DFT results

| Formula | Symmetry | Method | Result | measured |
|---|---|---|---|---|
| K2NiC25N(PF6)F4 | P1 | HSE06 | calculated band gap Eg 0.3 eV | - |
| CoMgTe3 | Pmn21 | r2SCAN+rVV10 | site magnetic moment (max.) 1.39 μB; unsigned degree of spin polarisation at EF 94 % | - |
| Cd5MnO4(OH)7F2 | P3m1 | GW (G₀W₀@HSE06) | calculated band gap Eg 4.9 eV | - |
| NbO2 (niobium dioxide) | I41/amd | r2SCANh | calculated band gap Eg 0.0 eV | NbO2 (I41/a): band gap 0.88 eV |
| BiRh2Si3 | P2/m | r²SCAN | mass density 7.68 g/cc; E_compound − E_competing phases 86 meV per atom; cohesive energy 5.02 eV/atom; DOS at the Fermi level 0.20 per eV per atom | - |
| Na2AuAs | Cmcm | r2SCAN+rVV10 | shear modulus 19 GPa; E 49 GPa | - |
| CaCuLiS2 | P3m1 | HSE06 | calculated smallest direct band-gap energy Eg,dir 3.05 eV | - |
| NaCl-type manganese mononitride | - | r²SCAN | site magnetic moment (max.) 3.30 μB; μ0M 0.00 T; unsigned degree of spin polarisation at EF 0.00 %; ferromagnetic stabilization energy relative to the lowest competing magnetic order -121 meV per magnetic atom | MnN (θ, tetragonally distorted rocksalt, I4/mmm): ordered moment 3.3 μB (for Mn, 298 K, neutron powder diffraction) |